First-principles data

| Crystal | Space group | System | Method | Remark | Result |
|---|---|---|---|---|---|
| cubic Ir-Al compound Ir$_3$Al | Pm-3m, no. 221 | neutral Al-site vacancy, 32 atoms per supercell | TPSS | - | DOS near E$_F$ (about ±0.4 eV) 0.938 states/eV per atom |
| KLuS2 | R-3m | (11-20) surface, 6.0 Å film | PBE | - | E$_{vac}$ − E$_{VBM}$ 4.29 eV |
| orthorhombic ordered Sc$_{0.6}$In$_{0.4}$N (010) surface | Immm, no. 71 | 4.6 Å thick layer | RPBE | - | E$_{vac}$ − E$_{VBM}$ 3.87 eV |
| tetragonal ordered Hf$_{0.5}$Ti$_{0.5}$N | P4/mmm, no. 123 | O substitutional on N (next to 2 Hf and 4 Ti), substituted fraction x = 1/16 | PBE | doubtful: it includes the strain energy of another functional's geometry | substitution energy E$_{sub}$ -1.63 eV |